V2C (P-3m1): theory against experiment

Lattice constant a
- calculated, PBE: 2.888 Å
- calculated, r2SCAN: 2.877 Å
- calculated, PBEsol: 2.86 Å
- measured: 2.906 Å (Mo2C type, pseudohexagonal)
- measured: 2.9 Å (Mo2C type)

Density
- calculated, r2SCAN: 5.86 g/cm³
- calculated, PBEsol: 5.96 g/cm³
- calculated, r²SCAN+rVV10: 5.9 g/cm³
- calculated, r²SCAN+D4: 5.9 g/cm³
- calculated, PBE: 5.747 g/cm³
- measured: 5.75 g/cm³ (Mo2C type, x-ray)

Lattice constant c
- calculated, PBE: 4.523 Å
- calculated, r2SCAN: 4.502 Å
- calculated, PBEsol: 4.479 Å
- measured: 4.597 Å (Mo2C type, pseudohexagonal)